{"compound": "LaBi₃Sc₂Al₂O₁₂", "space_group": "P4̄", "method": "GGA-PBEsol", "remark": "doubtful: the cell and its end members may not have kept one structure", "La₂ScAlO₆–Bi₂ScAlO₆ mixing energy (I4/m endmembers as reference) [meV atom⁻¹]": -0.198}